Simulation summary

When WCu5 (R32) (cell parameters taken from WPt5) is calculated with vdW-DF-cx, the theoretical band gap is 0.00 eV.

We ran DFT-LDA on Ta6PdSb (Pm-3) and found that its theoretical band gap is 0.00 eV.